Task: estimate the r2SCAN+rVV10 result for the reaction Ru(tmm)(CO)3 → Ru(tmm)(CO)2* + CO (Ru(tmm)(CO)3 = tricarbonyl(trimethylenemethane)ruthenium) at a full inhibitor layer of (dimethylamino)dimethyl(octyl)silane (bound by SiMe2(nOct)(NMe2) + H* → SiC10H23* + C2H7N; 2.8 per nm²), less one molecule per cell, on amorphous SiO₂ with 4.1 OH per 100 Å² of surface (1.45 nm² surface unit cell) (remark: an unconfirmed saddle; one patch of a glass that a learned potential made; the reference layer relaxed to a lower form; the slab has a lower form).
Answer: reacting Ru-O distance at the transition state 2.76 Å and reacting Ru-C distance at the transition state 2.81 Å

Q: What does r2SCAN+rVV10 give for the reaction Ru(tmm)(CO)3 → Ru(tmm)(CO)2* + CO (Ru(tmm)(CO)3 = tricarbonyl(trimethylenemethane)ruthenium) at a full inhibitor layer of aniline (bound by aniline → C6H6N* + H*; 2.7 per nm²) on clean a-Al₂O₃ surface (1.11 nm² surface unit cell) (remark: an unconfirmed saddle; one patch of a glass that a learned potential made)?
A: The reacting Ru-O distance at the transition state is 2.95 Å and the reacting Ru-C distance at the transition state is 3.21 Å.

Task: estimate the r2SCAN+rVV10 result for the reaction Ru(tmm)(CO)3 → Ru(tmm)(CO)2* + CO (Ru(tmm)(CO)3 = tricarbonyl(trimethylenemethane)ruthenium) at a full inhibitor layer of (dimethylamino)trimethylsilane (bound by SiMe3(NMe2) + H* → SiC3H9* + C2H7N; 2.3 per nm²), less one molecule per cell, on hydroxylated rutile SnO2(110), with 4.7 terminal OH and 4.7 bridging OH per nm² (1.29 nm² cell) (remark: an unconfirmed saddle; sensitive to the slab's thickness).
Answer: reacting Ru-O distance at the transition state 2.62 Å and reacting Ru-C distance at the transition state 2.63 Å

Task: estimate the r2SCAN+rVV10 result for the reaction RuO4 → RuO3* + O* at a full inhibitor layer of diethyl sulfide (bound by Et2S → C2H5S* + C2H5*; 2.2 per nm²) on clean TiN(100) (1.78 nm² surface unit cell) (remark: an unconfirmed saddle; other bonds change too).
Answer: reacting Ru-O distance at the transition state 3.08 Å and reacting O-Ti distance at the transition state 1.73 Å

Q: What does r2SCAN+rVV10 give for the reaction Ru(tmm)(CO)3 → Ru(tmm)(CO)2* + CO (Ru(tmm)(CO)3 = tricarbonyl(trimethylenemethane)ruthenium) at a full inhibitor layer of pyridine (bound by pyridine → C5H4N* + H*; 2.0 per nm²) on amorphous MoO3 with 4.1 OH per nm² (a model of molybdenum's native oxide) (1.46 nm² cell) (remark: its electronic state is in doubt; one patch of a glass that a learned potential made)?
A: The reacting Ru-O distance at the transition state is 2.77 Å and the reacting Ru-C distance at the transition state is 2.67 Å.

Q: What does r2SCAN+rVV10 give for the reaction [C2H3O2]* + Ru(acac)2(CO)2 → [C2H3O2]Ru(acac)2(CO)* + CO (Ru(acac)2(CO)2 = bis(acetylacetonato)dicarbonylruthenium) at a full inhibitor layer of acetic acid (bound by AcOH → C2H3O2* + ½ H2; 7.6 per nm²), less one molecule per cell, on clean Ru(0001) (1.57 nm² surface unit cell) (remark: an unconfirmed saddle)?
A: The reacting Ru-O distance at the transition state is 2.10 Å and the reacting Ru-C distance at the transition state is 2.63 Å.